DFT results

H-covered Si(001)-2×1 with rebonded SB steps, reaction Ge2H6(g) + H* → GeH3* + GeH4(g) (exchange with a surface group; the molecule's Ge atom gives one of its own H atoms to the leaving group, and takes the surface's) at a surface Si atom that is rebonded to a step, 4.73 nm² cell | rev-vdW-DF2//r2SCAN+rVV10 (remark: not checked against measurements; the saddle covers only part of the step) | activation barrier (from the adsorbed state) 1.38 eV | transition-state energy (relative to the separated reactants) 1.02 eV | reverse barrier (from the adsorbed products) 1.40 eV | overall barrier (largest rise from any state to a later one, desorption included) 1.38 eV